We ran ωB97M-V//ωB97X-D3(BJ) on the gas-phase dissociative ionization e⁻ + TeMePh → TeMe⁺ + Ph + 2 e⁻ (remark: not checked against measurements) and found that its 0 K thermochemical threshold energy is 11.01 eV.
We ran HSE06 at r2SCAN's lattice on the O_i–La_Al pair in corundum (aluminum oxide) (charge 0, C1 symmetry, local vibrational mode: the highest of 2, mainly a stretch of O-O) (remark: its lab check passed, but had no case like this) and found that its ω_harm is 1154 1/cm.